{"formula": "strontium calcium oxide (SrCa₅O₆)", "sg": "C2/m", "case": "(101̄) surface, SrCa₅O₆-terminated, with SrCa₅O₆ beneath, from the bulk band edges", "xc": "DFT-r2SCAN", "EA [eV]": 0.15}
{"formula": "calcium iridium silicide (Ca₃Ir₄Si₄)", "sg": "I4̄3m", "case": "(100) surface, terminated by 3 Ca, with 2 Ir beneath", "xc": "DFT-r2SCAN", "work function [eV]": 2.84}
{"formula": "Zr3Zn3N", "sg": "Fd-3m", "case": "neutral Zr vacancy, Zr-rich", "xc": "DFT-r2SCAN", "E_f (unrelaxed) [eV]": 3.28, "ΔM_tot [Bohr magnetons]": 0.0}
{"formula": "10H-SiC", "sg": "P3m1", "case": "P substituting for Si, position 1c, fractional coordinates 2/3, 1/3, 0.7, growth conditions minimizing the defect's E_f", "xc": "r2SCAN with HSE06 band edges", "formation energy with the Fermi level at midgap [eV]": 0.08}
{"formula": "calcium tungsten oxide (CaW₂O₆)", "sg": "Pmn2₁", "case": "(100) surface, terminated by a half layer of CaO₂, with 2 O beneath", "xc": "DFT-r2SCAN", "O surface-atom displacement along the outward normal, referenced to the slab center [angstrom]": -0.01, "Ca surface-atom displacement along the outward normal, referenced to the slab center [angstrom]": -0.17}
{"formula": "PaOIBr", "sg": "R3m", "xc": "r2SCAN+rVV10", "net spin moment [Bohr magnetons per atom]": 0.25}
{"formula": "monoclinic ZrO₂", "case": "Ca substituting for Zr next to Si substituting for Zr", "xc": "DFT-HSE06", "metastable charge-state transition level (−2/−1) referenced to the VBM [eV]": 1.25, "metastable charge-state transition level (−2/−1) under the CBM [eV]": 3.96}
{"formula": "MgAl₀.₇₅V₁.₂₅O₄", "sg": "I4₁/a", "case": "disordered solid solution", "xc": "r2SCAN+U", "ΔHf [eV per atom]": -2.93}